{"formula": "Hf2PdH2", "sg": "I4/mmm", "xc": "DFT (r2SCAN)", "width of the hyperbolic region [eV]": 0.00}
{"formula": "Ba2Lu2O5", "sg": "P4/mmm", "case": "hole carriers", "xc": "HSE06 with spin–orbit coupling", "thermoelectric power at 300 K and a carrier density of 1e+18 cm⁻³ [uV/K]": 619, "thermoelectric power at 300 K and a carrier density of 1e+19 cm⁻³ [uV/K]": 421, "thermoelectric power at 300 K and a carrier density of 1e+20 cm⁻³ [uV/K]": 232, "thermoelectric power at 300 K and a carrier density of 1e+21 cm⁻³ [uV/K]": 131}
{"formula": "LiAuS", "sg": "Fddd", "case": "197Au Mössbauer spectroscopy", "xc": "DFT (r2SCAN)", "electric quadrupole splitting at the gold nucleus [mm/s]": -5.20, "gold electric field gradient (Vzz) [×10²¹ V/m²]": -48.5, "(Vxx − Vyy)/Vzz at the Au site": 0.26}
{"formula": "BaSr6Au3", "sg": "P21/m", "xc": "DFT (r2SCAN)", "DOS(EF) [per eV per atom]": 0.60, "bare Sommerfeld coefficient [mJ/(mol K²)]": 14.1}